interstitial O at the asymmetric 48.9° grain boundary (1 -4 0)/(-10 -2 7) (Σ51) in bcc Mo, site ranked 23 of 121 from the most stable by a learned potential, 0.81 solute atoms per nm² | GGA-PBEsol (remark: not checked against measurements) | segregation energy from its most stable site in bulk Mo (negative if bound): -2.18 eV